## MgVF6 (C2/m)
r2SCAN+U results
formation energy per atom: -3.3 eV/atom

## SnAs4Se7 (P-3m1)
r2SCAN + spin-orbit coupling results
SOC-induced valence-band spin splitting: 0.00 meV
linear spin-splitting coefficient for holes: 0.00 eV Å
CB spin splitting: 0.00 meV
spin-splitting strength α in the conduction band: 0.00 eV Å

## Rh5IrPd2 (I4/mmm)
r2SCAN meta-GGA results
average Bader volume of Rh: 13.7 Å^3
average Bader volume of Ir: 14.9 Å^3
average Bader volume of Pd: 14.6 Å^3

## BiCaO3 (C2/m)
r2SCAN meta-GGA results
electron DOS effective mass: 0.49 m₀
Nc at 300 K: 8.7e+18 per cm³
energy separation to the next conduction band: 3.40 eV
hole eff. mass: 1.1 m₀
hole DOS effective mass: 2.0 m₀
hole effective density of states (Nv) at 300 K: 7.3e+19 per cm³